Simulation summary

At the r2SCAN+rVV10 level, Mg2RhAgSb2 [I-42d] shows a net magnetic moment μ of 0.0 μB/atom.
At the DFT-r2SCAN level, ZnNb4S8 (zinc niobium sulfide) [P63/mmc, no. 194] shows a net magnetic moment μ of 0.0 μB/atom.
At the DFT-r2SCAN level, Re2Ca2LiCsO10 [P21, no. 4] shows a net magnetic moment μ of 0.0 μB/atom.
At the r2SCAN+U level, LuBi3O6 [P21/m] shows a net magnetic moment μ of 0.0 μB/atom.